Task: estimate the PET-OMat-S (machine-learned potential) result for the CaLaPd4Ge2(11-20) surface (P-6m2, no. 187) (6.5 Å slab).
Answer: surface energy 0.90 J/m^2